β-Ga$_2$O$_3$, selenium dopant on an oxygen site (Se$_{\mathrm{O}}$), charge +3, spin 1/2, on the O site with 3 Ga at a mean 1.91 Å, about C1 symmetry, nucleus: Ga with 4 O at 1.81 to 1.89 Å, 3.1 Å from the atom with the most spin by HSE (remark: this charge is never the stable one; the sign means little, as η is near 1) -> ⁶⁹Ga quadrupole coupling constant 14.3 MHz, quadrupole asymmetry parameter 0.95
wurtzite GaN [P6$_3$mc], arsenic dopant on a nitrogen site complexed with interstitial fluorine (As$_{\mathrm{N}}$–F$_{\mathrm{i}}$), charge 0, spin 1/2, about Cs symmetry, nucleus: Ga with 4 N at 1.93 to 1.95 Å, 4.5 Å from the atom with the most spin, mean of 2 alike by r2SCAN on HSE06 geometries (remark: this charge is never the stable one) -> ⁶⁹Ga quadrupole coupling constant 6.34 MHz, Voronoi spin population of the atom 0.003 electrons